Al(CH3) adsorbate on Al3Ti(110), Al-terminated was studied in rev-vdW-DF2, where its net Bader charge of the adsorbate equals -0.06 e, its ΔΦ_ads at an area of 1.4 nm² per adsorbate equals -0.13 eV and its harmonic ν_max of the adsorbate equals 3016 1/cm.
CH3C(C)C(CH3)O_ads on ruthenium (0001) was studied in rev-vdW-DF2, where its net Bader charge of the adsorbate equals -0.76 e, its ΔΦ_ads at an area of 1.02 nm² per adsorbate equals -0.88 eV and its harmonic ν_max of the adsorbate equals 3060 1/cm.
N2 adsorbed on hydroxylated α-Al2O3(0001), with 15.3 bridging OH per nm² (coverage 0.73 per nm², intact) was studied in r²SCAN+rVV10, where its net Bader charge of the adsorbate equals -0.01 e and its ΔE_vac on adsorption equals 0.02 eV.
OH adsorbed on amorphous InGaZnO4 with 6.9 OH per nm² (molecular adsorption, coverage 0.86 nm⁻²) was studied in r²SCAN+rVV10 (remark: one small patch, and a learned potential made the glass; the surface is metastable, as it has a lower form), where its net Bader charge of the adsorbate equals -0.67 e, its ΔE_vac on adsorption equals 0.06 eV and its size of the Hirshfeld-partitioned spin moment on the adsorbed species equals 0.00 Bohr magnetons.
MoH adsorbed on Mo(110) was studied in rev-vdW-DF2, where its net Bader charge of the adsorbate equals -0.35 e, its ΔΦ_ads at an area of 1.12 nm² per adsorbate equals -0.38 eV and its harmonic ν_max of the adsorbate equals 1178 1/cm.
SiMe2(NMe2)2 adsorbed on amorphous SiO2 with 4.1 Si-CH3 per nm² (molecular adsorption, coverage 0.69 nm⁻²) was studied in r²SCAN+rVV10 (remark: one small patch, and a learned potential made the glass), where its net Bader charge of the adsorbate equals 0.02 e and its ΔE_vac on adsorption equals 0.11 eV.
Si2Cl6 on 4H-polytype SiC(0001) whose top Si atoms each carry one OH (molecular adsorption, coverage 1.02 nm⁻²) was studied in r²SCAN+rVV10 (remark: an idealized termination), where its net Bader charge of the adsorbate equals 0.02 e and its ΔE_vac on adsorption equals -0.03 eV.
the Si-terminated C49-TiSi2(021) slab (cell edges a < c < b) with adsorbed CH3CHCH was studied in rev-vdW-DF2, where its net Bader charge of the adsorbate equals -0.80 e, its ΔΦ_ads at an area of 1.36 nm² per adsorbate equals -0.43 eV and its harmonic ν_max of the adsorbate equals 3034 1/cm.